Calculated properties

Crystal	Symmetry	Case	Method	Result
T′-phase lanthanum copper oxide	-	Sc_La defect, on 1 of 10 sublattice sites	DFT (r2SCAN)	lattice constant a 3.967 Å; lattice constant c 12.52 Å; mean distance from the doped site to its 4 nearest neighbours 2.066 Å; change in volume per atom -2.071 %
Pt2BaP3	No. 14	Pd_Pt defect (site 1 of 3), on 1 of 8 sublattice sites	DFT (r2SCAN)	lattice constant a 8.392 Å; lattice constant b 5.794 Å; lattice constant c 11.67 Å; mean distance from the doped site to its 4 nearest neighbours 2.355 Å; change in volume per atom 0.067 %
Ga2SeSTe	No. 9	-	DFT (r2SCAN)	lattice constant a 10.25 Å; lattice constant b 10.20 Å; lattice constant c 7.212 Å; density 4.566 g/cm³; mean distance to the nearest neighbour 2.387 Å; β of the conventional cell 133.2 °
GeS2 (germanium disulphide)	No. 137	Re_Ge defect, on 1 of 8 sublattice sites	r2SCAN+D3(BJ)	lattice constant a 3.507 Å; lattice constant c 10.87 Å; mean distance from the doped site to its 4 nearest neighbours 2.204 Å; change in volume per atom 0.543 %